Calculated properties

At the PBEsol at r2SCAN's lattice level, a substitutional In atom paired with the O interstitial in diamond cubic silicon (charge +1, Cs symmetry, local vibrational mode: the highest of 2, an asymmetric Si-O-Si stretch) (remark: the structure may be metastable in r2SCAN) shows a harmonic vibrational frequency (64-site supercell, single k-point) of 914 cm-1.